compound  case  functional  remark  result
Si(111):F with one F per top Si  etch step F(g) → F (on the site's own Si), with none of the surface's bonds parted (the first reaction of F• near the Si-Si back bond of (*Si)3SiF), simulation cell with a 1.15 nm² cross-section parallel to the surface  r2SCAN+rVV10  its electronic state is in doubt  zero-point correction to ΔE_r, infinitely separated reactants to product 0.05 eV
2×1-reconstructed Ge(001) with a single atomic layer of Si at the surface, otherwise H-saturated  reaction Cl* + H* → HCl(g) (recombinative desorption) at neighbouring atoms of two dimers in one row (Si-Cl and Si-H), cell cross-section 2.56 nm² parallel to the surface  r2SCAN+rVV10  a state with two lone dangling bonds may have a lower, spin-polarized form  change in zero-point energy on reaction to the separated products -0.07 eV
aminated monoclinic HfO₂ (001), bearing 3.8 bridging NH₂ per nm² and 3.8 bridging OH per nm²  etch step *Hf + *OH + HI(g) → *Hf-I + H2O(g) (HI turning OH into H2O), simulation cell with a 1.06 nm² cross-section parallel to the surface  r2SCAN+rVV10  other bonds change too; the surface is metastable, as it has a lower form  ZPVE correction to ΔE_rxn (separated products relative to separated reactants) 0.05 eV